Simulation summary

double perovskite LiBa₂OsO₆ by r2SCAN meta-GGA -> bare conduction-electron plasma energy E_p 1.14 eV, lowest plasmon energy 0.81 eV, width of the transparent window on the high-energy side of the plasmon 1.20 eV, percentage of solar radiation absorbed by an opaque slab 75 %, daylight transmittance of a 10 nm film 66 %, average imaginary part of the interband relative permittivity (800–2500 nm) 0.21
CaNiZn in C2/m by r2SCAN meta-GGA -> cell volume per atom 19.4 Å3/atom
Ag3AsS3 in R3c by r2SCAN meta-GGA -> electron DOS effective mass 1.1 m_0, N_c at room temperature 2.9e+19 per cm³, gap to the next-higher conduction band 0.46 eV, valence-band hole effective mass 0.57 m_0, hole density-of-states effective mass 0.60 m_0, effective density of states at the valence band edge at room temperature 1.2e+19 per cm³
Sb1 Se3 Tl3 in P2₁3, no. 198 by r2SCAN+rVV10 -> EFG tensor eigenvalue V_zz for Sb -19.4 ×10²¹ V/m², quadrupole asymmetry parameter for antimony 0.00, Sb quadrupolar coupling magnitude 255 MHz, highest-frequency Sb NQR line 76.4 MHz, EFG tensor eigenvalue V_zz for Se 24.6 ×10²¹ V/m², quadrupole asymmetry parameter for selenium 0.21
β-strontium orthosilicate in P2₁/c, no. 14 by r2SCAN meta-GGA -> elastic modulus c46 -4.7 GPa
Ca3 Gd2 O14 Sb3 in C2/m, no. 12 by r2SCAN meta-GGA -> shortest Sb–O distance 1.95 angstrom, shortest Ca–O distance 2.24 angstrom, shortest Gd–O distance 2.25 angstrom
Ba1 Ge1 Rh1 in P4/nmm, no. 129 by r2SCAN+rVV10 -> shortest Rh–Ge distance 2.45 angstrom, shortest Ba–Ge distance 3.35 angstrom
Mn2 N6 Pu3 in I4/mmm, no. 139 by r2SCAN meta-GGA -> Mn 3d projected DOS at the Fermi level (states/eV per Mn atom) 0.34, Pu 6d projected DOS at the Fermi level (states/eV per Pu atom) 0.11, Pu 5f projected DOS at the Fermi level (states/eV per Pu atom) 2.02, N 2p projected DOS at the Fermi level (states/eV per N atom) 0.056